Simulation summary

compound, case, theory, remark, energy relative to AbC AccA stacking [meV per unit cell], vdW gap d_vdW (atomic plane to atomic plane) [Å], "Δφ (electrostatic potential in vacuum, above minus below) [mV]"
a bilayer of GaSe-type Ga2SSe (S-Ga-Ga-Se from the bottom) on ZrS2 in AbC CbbC stacking, "sites lettered from the bottom, anions in capitals, strained to a common lattice", DFT (LDA), not checked against measurements, 62.10, 3.487, 447.7